Simulation summary

LDA run on MnPdNiGa [I-4m2], +2% biaxial strain in the (001) plane finished: volume = 13 Å³ per atom
HSE06 run on K2PbBr6 [I4/m] finished: volume = 36 Å³ per atom